Computed values

WReS4 (P-6m2)
functional: LDA
density of states N(E) averaged over approximately EF ± 0.2 eV: 0.625 states/eV per atom
maximum site-projected spin moment: 0.000 μB

TiZrHfN3 (P3m1)
functional: LAK
density of states N(E) averaged over approximately EF ± 0.2 eV: 0.347 states/eV per atom

In (Pm-3m)
functional: LAK
density of states N(E) averaged over approximately EF ± 0.2 eV: 0.587 states/eV per atom
avg. Fermi velocity vF: 12.78 10⁵ m/s

Sc4HgPb (P-6m2), on the lattice of Sc4ZnPb
functional: PBEsol
density of states N(E) averaged over approximately EF ± 0.2 eV: 1.412 states/eV per atom